A surface O atom (bonded to H and 2 Al, and to In of the adsorbate; donating 2 H bonds to O; 0.1 Å above the adsorbate-free surface's top heavy atom) beside intact adsorbed InEt3 on hydroxylated α-Al2O3(0001) slab carrying 15.3 bridging OH groups per square nanometer of surface (coverage = 0.73/nm2) was studied in r2SCAN on r2SCAN+rVV10 geometries, where its Bader charge of O (ground state) equals -1.49 e and its Bader charge of O (with the core hole, counting its charge) equals -0.99 e.